First-principles data

LiNbN2 (R-3m) was studied in DFT (r2SCAN), where its density equals 5.117 g/cm³, its mean distance to the nearest neighbour equals 2.140 Å, its lattice constant a equals 3.084 Å, its lattice constant c equals 15.11 Å and its mean distance from the Li site to its 6 nearest neighbours equals 2.273 Å.

Within GFN1-xTB (tight binding), WS3 (P6/mmm) is found to have a density of states within about 0.4 eV of the Fermi level of 0.304 states/eV per atom and an energy relative to the P4/nmm structure of 26.39 meV/atom.